Ca4Ti4O11 [P1] by DFT (r2SCAN) => net moment 0.10 μB/atom
orthorhombic zinc metasilicate [Ibam], (100)-oriented surface, O-terminated, with Si and 2 O beneath, from the bulk band edges by hybrid DFT (HSE06) => electron affinity 3.68 eV
orthorhombic N$_4$Ti$_6$Zn [Cmcm], (130)-oriented surface, terminated by half a layer of Zn, with 3 Ti beneath by DFT (r2SCAN) => outer atoms move out from slab middle (Zn) 0.14 Å
tetragonal SrZn$_{11}$ [I4$_1$/amd], neutral strontium vacancy defect, Sr-rich by DFT (r2SCAN) => defect formation energy 3.07 eV
CaMn0.25Ti0.75O3 [Pnma], random alloy by r2SCAN+U => mixing energy -3.5 meV/atom, interaction parameter -0.094 eV per shared site, net spin moment 0.00 μB/atom, density 4.17 g/cm³, volume above Vegard's law 0.1 %
Ti$_{0.519}$Hf$_{0.481}$Se$_2$ [P$\bar{3}$m1], random alloy by hybrid DFT (HSE06) => computed band gap 0.55 eV
orthorhombic Cu$_2$O$_5$Sr$_2$ [Pbam], neutral oxygen vacancy defect, 4h site at (0.01, 0.73, 0.5), O-rich conditions by DFT (r2SCAN) => defect formation energy 0.45 eV
monoclinic AlInTe$_3$ [Cc], self-trapped hole by r2SCAN+rVV10 (remark: no self-trapped carrier was found) => trapping energy 0.00 eV